Crystal  System  Theory  Remark  Result
W (bcc) sigma-5 (310)[001] symmetric tilt boundary containing Al  one solute atom per 0.79 nm²  PBEsol  only its sign in r2SCAN was checked against measurements  change in Griffith work of interfacial separation per solute atom (Rice-Wang, negative if embrittling), solute at the energetically preferred site on either fracture surface -1.61 eV
Re at the Σ3 (112)[1-10] symmetric tilt grain boundary in fcc Cu  one solute atom per 0.63 nm²  RPBE  only its sign in r2SCAN was checked against measurements  change in Griffith work of interfacial separation per solute atom (Rice-Wang, negative if embrittling), solute at the energetically preferred site on either fracture surface 0.05 eV
Ru at the coincidence interface of Rh(111) with two sheets of graphene  one solute atom per 0.81 nm², matched at 13:16 surface cells, rotated by 13.9°, graphene strained by -1.6% and -1.6%  rev-vdW-DF2  the same calculation in r2SCAN missed its lab check; an idealized interface, with no sites tried inside the graphene  Rice-Wang strengthening potency per solute atom for solute remaining on graphene after fracture (negative for an embrittler) 5.51 eV
Cu-for-Ru substitution at the Σ5 (210)[001] symmetric tilt grain boundary in RuAl of CsCl type  one solute atom per 1.19 nm²  r²SCAN  not checked against measurements; the host has moments that may be an artifact  ΔW_sep per solute atom (Rice-Wang), as-cleaved solute site, negative for embrittlement -0.23 eV; work of separation with solute minus that without, per area (solute not moved to another surface site after cleavage) -0.03 J/m2; E(solute at its as-cleaved free-surface site) − E(solute substituted in bulk RuAl) -0.18 eV
Si at the Σ11 (332)[1-10] symmetric tilt grain boundary in fcc Al  one solute atom per 1.12 nm²  RPBE  only its sign in r2SCAN was checked against measurements  change in Griffith work of interfacial separation per solute atom (Rice-Wang, negative if embrittling), solute at the energetically preferred site on either fracture surface -0.17 eV
Mn at the coincidence interface of Ir(111) with N-terminated wurtzite AlN(000-1)  one solute atom per 0.77 nm², matched at 4:3 surface cells, rotated by 30°, AlN strained by 1% and 1%  RPBE  the same calculation in r2SCAN missed its lab check; an idealized interface, with no sites tried inside the AlN; the fracture surfaces are metastable; includes a transfer of charge that parted faces wouldn't have  Rice-Wang change in work of separation per solute atom, solute on the AlN fracture surface (negative if embrittling) -0.85 eV
substitutional S at an Al site of the coincidence interface joining Al-terminated θ-phase CuAl2(001) to Ta-terminated WC-structured TaN(0001)  one solute atom per 1.08 nm², matched at 3:15 surface cells, rotated by 15°, TaN strained by 0.1% and -3.7%  RPBE  the same calculation in r2SCAN missed its lab check; an idealized interface, with no sites tried inside the TaN; the conductor would break within itself first; the fracture surfaces are metastable  Rice-Wang change in work of separation per solute atom, solute on the CuAl2 fracture surface (negative if embrittling) -1.86 eV
Cu substituted for Si in the [1-10]-tilt Σ9 (221) symmetric grain boundary of fluorite CoSi2  one solute atom per 1.27 nm²  RPBE  not checked against measurements  change in Griffith work of interfacial separation per solute atom (Rice-Wang, negative if embrittling), solute at the energetically preferred site on either fracture surface -0.08 eV
Al at the CSL interface of Ir(111) with two graphene layers  one solute atom per 0.83 nm², matched at 13:16 surface cells, rotated by 13.9°, graphene strained by -0.5% and -0.5%  rev-vdW-DF2  the same calculation in r2SCAN missed its lab check; an idealized interface, with no sites tried inside the graphene  Rice-Wang ΔW_sep per solute, solute retained on the cleaved Ir surface (< 0 embrittling) -0.06 eV
V at the Cu/TiN coincidence phase boundary with (111) planes facing each other and Ti-terminated TiN  one solute atom per 0.66 nm², matched at 4:3 surface cells, rotated by 30°, TiN strained by -2.4% and -2.4%  RPBE  the same calculation in r2SCAN missed its lab check; an idealized interface, with no sites tried inside the TiN; the conductor would break within itself first  Rice-Wang change in work of separation per solute atom, solute on the TiN fracture surface (negative if embrittling) 0.48 eV
Al-for-Mo substitution at the coincidence interface of Ti(0001) on tetragonal MoSi2(110)  one solute atom per 0.71 nm², matched at 4:9 surface cells, rotated by 0.1°, Ti strained by 2.8% and 2.5%  r²SCAN  this method missed its lab check; an idealized interface, with no sites tried inside the Ti; the conductor would break within itself first  Rice-Wang ΔW_sep per solute, solute retained on the cleaved Ti surface (< 0 embrittling) 0.50 eV; work of separation with solute minus that without, per area (solute on the Ti side of the fracture) 0.11 J/m2
C11b MoSi2 (112)[1-10] symmetric tilt grain boundary containing interstitial F  one solute atom per 0.82 nm²  r²SCAN  not checked against measurements; on the faces it's nearly two separate defects  ΔW_sep per solute atom (Rice-Wang), as-cleaved solute site, negative for embrittlement -2.91 eV; work of separation with solute minus that without, per area (solute not moved to another surface site after cleavage) -0.57 J/m2; ΔE_FS, interstitial solute from bulk MoSi2 to the cleaved surface, solute not relocated after cleavage (negative if bound) -5.99 eV